Computed values

Al2 Cu1 Ga2 Ge8 Li3 N16 (space group #1) by r2SCAN meta-GGA -> bulk modulus B 170 GPa
Co1 Fe1 Si2 (space group #4) by revTPSS -> volume per atom 10.6 Å3/atom
O8 Sr1 V4 (space group #12) by r2SCAN+U -> formation energy per atom -2.61 eV/atom
Pb1 S2 Sn1 (space group #6) by HSE06 hybrid DFT -> calculated lowest direct bandgap 1.45 eV
O2 Si1 (space group #12) by r2SCAN+rVV10 -> hole self-trapping energy 0.44 eV, STH level depth 1.79 eV
B2 P1 Re1 W4(112) (space group #140) by r2SCAN meta-GGA -> specific surface energy 2.35 J m⁻²
Fe1 Lu6 O24 V5 (space group #119) by r2SCAN+U (remark: the magnetic order is undecided) -> largest atom-resolved magnetic moment 2.35 μB, J<sub>s</sub> 0.08 T, energy change from FM to the most stable non-FM ordering 0.0 meV per magnetic atom
Ba2Ti2Si3O12 (space group P213) by HSE06 hybrid DFT -> calculated band gap E<sub>g</sub> 4.79 eV